DFT results

We ran optB86b-vdW on In$_3$AgAu$_6$ (space group P2$_1$/m, No. 11) and found that its calculated band gap is 0.00 eV.
When a (111) film of TaH2 (about 10 Å thick, with N for the outermost H) is calculated with HSE06, the calculated band gap is 0.00 eV.
We ran r²SCAN on a (11$\bar{2}$0)-oriented AlZnPS surface (space group R3m, No. 160) (13.4 Å slab) and found that its calculated band gap is 2.18 eV.
We ran HSE06 on Sn$_2$Pb$_2$STe$_3$ (space group C2/m, No. 12) and found that its calculated band gap is 0.46 eV.
When NiRu$_4$ (space group Immm, No. 71) is calculated with HISS, the calculated band gap is 0.00 eV.
When a (001)-oriented Pb$_6$MgS$_7$ surface (space group C2/m, No. 12) (9.1 Å slab) is calculated with HSE06, the calculated band gap is 1.91 eV.
We ran HISS on a (100)-oriented TaSiP surface (space group P4/nmm, No. 129) (8.5 Å slab) and found that its calculated band gap is 0.00 eV.
When SbAsTe3 (space group Pnma) is calculated with sX-LDA, the calculated band gap is 0.61 eV.